Task: estimate the rev-vdW-DF2 result for monoclinic AlPN2 (No. 12).
Answer: mean distance d_avg of the 3 nearest atoms from the P site 1.724 Å

Task: estimate the BLYP result for IrPd2Au3 (C2/m) (-2.4% biaxial strain in the (100) plane).
Answer: DOS near E_F (about ±0.2 eV) 0.919 states/eV per atom and ⟨σ_∥⟩ (tension positive) -3.736 GPa

Task: estimate the LAK result for wurtzite GaN (P63mc) (+3% biaxial strain in the (11-20) plane).
Answer: lowest Γ-point phonon frequency excluding acoustic modes (imaginary reported as negative) 183.6 1/cm

Q: What does PBE+D3(BJ) give for monoclinic FeZnAsCl (No. 8) (-2.4% biaxial strain in the (001) plane) (remark: doubtful)?
A: The DOS near E_F (about ±0.4 eV) is 0.709 states/eV per atom.